Simulation summary

Nb1 S3 Ta1 [Cm, no. 8] | DFT-r2SCAN | bulk modulus B 98 GPa
Ba1 Bi4 Cs1 O18 Rb5 Zr4 [P3m1, no. 156] | DFT-r2SCAN | density ρ 6.12 g/cm³ | formation energy with respect to competing phases 49 meV atom⁻¹ | crystal binding energy relative to isolated atoms 5.09 eV atom⁻¹
Ag1 Zn1 Zr1 [P63/mmc, no. 194], (0001) surface plane | DFT-r2SCAN | surface energy σ 1.6 J/m^2
Ga2 Ge1 O5 [P-6, no. 174] | DFT-r2SCAN | V/N 13 Å³ per atom
europium(II) metaborate [Pccn, no. 56] | DFT-r2SCAN | separation ΔE between the top valence band and the next lower band at the hole band edge 0.01 eV | minimum splitting between the top two valence bands near the VBM 0.00 eV
Al2 Ca4 Sb2 Se3 [R-3m, no. 166] | r2SCANh | V/N 27 Å³ per atom
thallium magnesium fluoride [P63/mmc, no. 194] | DFT-HSE06 | calculated band gap 5.8 eV
MnP-type ruthenium arsenide | DFT-HSE06 | density ρ 9.80 g/cm³ | formation energy with respect to competing phases -33 meV atom⁻¹
Fe1 O48 P1 Si22 [P1, no. 1] | PBE0 (remark: the magnetic order is undecided) | total magnetic moment per atom 0.1 μ_B/atom
ZnTlGaSb2 [P4bm], no spin | r2SCAN+rVV10 | G-modulus 24.8 GPa | elastic modulus (E) 64 GPa
As3 Cs1 Ir2 Ru1 [P21/m, no. 11], (001) surface plane | DFT-r2SCAN | surface energy σ 0.2 J/m^2
chromium molybdate [R-3c, no. 167], (10-14) surface plane, on: cation | r2SCAN+U | H2O adsorption energy (ΔE_ads) at a cationic metal or metalloid center -1.52 eV | NH3 adsorption energy (ΔE_ads) at a cationic metal or metalloid center -1.75 eV | ΔΔE_ads(H2O − NH3) at a metal/metalloid ion site 0.23 eV